gallium aluminum oxide GaAlO3 [#148], P = 4.5 GPa by PET-OMat-S (machine-learned potential) -> mean atomic volume 9.2 Å³/atom
Au3Ag2Cu2Al2 [P3m1] by SevenNet-0 (machine-learned potential) -> mean atomic volume 15.9 Å³/atom
BaCaTi2O6 [P4mm], -3% biaxial strain in the (001) plane by MACE-MPA-0 (machine-learned potential) -> mean atomic volume 13.7 Å³/atom
lanthanum yttrium aluminum oxide LaYAl2O6 [#123] by r2SCAN+D3(BJ)-ATM -> mean atomic volume 10.4 Å³/atom
ordered InAs0.75Sb0.25 [#8] by r2SCAN+D4 -> mean atomic volume 29.8 Å³/atom
CaHfCu7Hg3 [Pm] by PBE -> mean atomic volume 17.3 Å³/atom
VHfCN [R3m], -1% uniaxial strain along [1-100] by PBEsol -> mean atomic volume 10.1 Å³/atom
Mn2SbCl [P-6m2] by PBE -> mean atomic volume 22.4 Å³/atom